Computed values

According to LAK on r2SCAN geometries, aluminum-doped SiGe (F-43m) with a dopant concentration of 8.7×10²⁰ atoms/cm³ (3.7% of the germanium replaced) (ordered alloy, periodic array of neutral dopants, at the undoped r2SCAN lattice, no spin-orbit coupling) (remark: the same calculation in HSE06 missed its lab check) has an optical effective mass (undoped host with as many holes in rigid bands) of 0.342 m_e and a unscreened plasma energy (undoped host with as many holes in rigid bands) of 1.87 eV.
At the r2SCAN level, F-43m 3C-SiC with P impurities filling 3.7% of the C sites (N_P = 1.8×10²¹ cm⁻³) (periodic array of neutral dopants, at the undoped r2SCAN lattice, no spin-orbit coupling) (remark: the same calculation in HSE06 missed its lab check) shows an optical effective mass (undoped host with as many electrons in rigid bands) of 0.381 m_e and a unscreened plasma energy (undoped host with as many electrons in rigid bands) of 2.55 eV.
According to r2SCAN, SiGe (F-43m) with Tl on 3.12% of the Ge sites (7.3×10²⁰ cm⁻³) (ordered alloy, periodic array of neutral dopants, at the undoped r2SCAN lattice, no spin-orbit coupling) (remark: the same calculation in HSE06 missed its lab check) has an optical effective mass (undoped host with as many holes in rigid bands) of 0.317 m_e and a unscreened plasma energy (undoped host with as many holes in rigid bands) of 1.78 eV.
At the r2SCAN on r2SCAN+rVV10 geometries level, 2H-MoSe2 (P63/mmc) with Cl on 2.08% of the Se sites (6.7×10²⁰ cm⁻³) (bulk layered crystal, periodic array of neutral dopants, at the undoped r2SCAN+rVV10 lattice, no spin-orbit coupling) (remark: the same calculation in HSE06 missed its lab check; the sampled k-points may miss some valleys) shows an optical effective mass (undoped host with as many electrons in jellium) of 0.673 m_e and a unscreened plasma energy (undoped host with as many electrons in jellium) of 1.17 eV.